DFT results

Within ωB97X-D3(BJ), gaseous P(OEt)2 (name: diethoxophosphorus) is found to have a P partial atomic charge (Hirshfeld) of 0.18 e, a Hirshfeld charge on each ethoxo ligand of -0.09 e, a Hirshfeld spin on P of 0.78 and a Hirshfeld spin population on each ethoxo ligand of 0.11. gaseous PH2(vinyl)⁺ (doublet, cation of: vinylphosphine) was studied in ωB97X-D3(BJ), where its P partial atomic charge (Hirshfeld) equals 0.48 e, its Hirshfeld charge of each terminal hydrogen attached directly to the central phosphorus equals 0.10 e, its Hirshfeld charge on the vinyl group equals 0.33 e, its Hirshfeld spin on P equals 0.62, its Hirshfeld ρs per terminal H at the central P equals 0.03 and its Hirshfeld-integrated spin density ρs on the ethenyl group equals 0.31. Within ωB97X-D3(BJ), gaseous PH(tBu)⁻ (singlet, anion of: (tert-butyl)hydridophosphorus) is found to have a P partial atomic charge (Hirshfeld) of -0.53 e, a partial charge (Hirshfeld) of the lone H on central P of -0.08 e and a Hirshfeld charge of the tBu ligand of -0.39 e. Within ωB97X-D3(BJ), gaseous P(OH)3 (name: trihydroxyphosphine) is found to have a P partial atomic charge (Hirshfeld) of 0.28 e, a lowest net charge (Hirshfeld) on an individual hydroxido ligand of -0.11 e and a most positive Hirshfeld (stockholder) charge on a coordinated OH group of -0.08 e. gaseous PCl3 (name: phosphorus trichloride) was studied in ωB97X-D3(BJ), where its P partial atomic charge (Hirshfeld) equals 0.23 e and its Hirshfeld partial charge on each chlorine atom equals -0.08 e. gaseous PHBr⁺ (singlet, cation of: bromohydridophosphorus) was studied in ωB97X-D3(BJ), where its P partial atomic charge (Hirshfeld) equals 0.59 e, its H partial atomic charge (Hirshfeld) equals 0.07 e and its Br partial atomic charge (Hirshfeld) equals 0.34 e. gaseous PH2(NH2) (name: aminophosphine) was studied in ωB97X-D3(BJ), where its P partial atomic charge (Hirshfeld) equals 0.08 e, its Hirshfeld charge of each terminal hydrogen attached directly to the central phosphorus equals -0.03 e and its Hirshfeld partial charge on the amido ligand equals -0.04 e. Within ωB97X-D3(BJ), gaseous P(OMe)2⁻ (singlet, anion of: dimethoxophosphorus) is found to have a P partial atomic charge (Hirshfeld) of -0.32 e and a Hirshfeld partial charge of each methoxide ligand of -0.34 e. gaseous PH(SiH3)⁺ (singlet, rearranged, cation of: hydrido(silyl)phosphorus) was studied in ωB97X-D3(BJ), where its P partial atomic charge (Hirshfeld) equals 0.18 e. Within ωB97X-D3(BJ), gaseous PF4⁺ (singlet, cation of: phosphorus tetrafluoride) is found to have a P partial atomic charge (Hirshfeld) of 0.88 e and a Hirshfeld partial charge on each fluorine atom of 0.03 e. gaseous P(OH)3⁺ (doublet, cation of: trihydroxyphosphine) was studied in ωB97X-D3(BJ), where its P partial atomic charge (Hirshfeld) equals 0.66 e, its Hirshfeld partial charge of each hydroxide ligand equals 0.11 e, its Hirshfeld spin on P equals 0.61 and its ρ_spin per OH ligand (Hirshfeld) equals 0.13. gaseous P(NH2) (name: amidophosphorus) was studied in ωB97X-D3(BJ) (remark: a ground state's spin is unsure), where its P partial atomic charge (Hirshfeld) equals 0.01 e, its Hirshfeld partial charge on the amido ligand equals -0.01 e, its Hirshfeld spin on P equals 1.71 and its Hirshfeld spin population on the NH2 ligand equals 0.29. Within ωB97X-D3(BJ), gaseous PF2Br (name: bromodifluorophosphine) is found to have a P partial atomic charge (Hirshfeld) of 0.34 e, a Hirshfeld partial charge on each fluorine atom of -0.13 e and a Br partial atomic charge (Hirshfeld) of -0.09 e. gaseous PI2⁺ (singlet, cation of: phosphorus diiodide) was studied in ωB97X-D3(BJ), where its P partial atomic charge (Hirshfeld) equals 0.34 e and its Hirshfeld partial charge on each iodine atom equals 0.33 e. Within ωB97X-D3(BJ), gaseous P(O)H2 (name: dihydridooxophosphorus) is found to have a P partial atomic charge (Hirshfeld) of 0.31 e, an O partial atomic charge (Hirshfeld) of -0.34 e, a Hirshfeld partial charge on each hydrogen atom of 0.02 e, a Hirshfeld spin on P of 0.55, a Hirshfeld spin on O of 0.33 and an unpaired spin population on each hydrogen from Hirshfeld analysis of 0.06.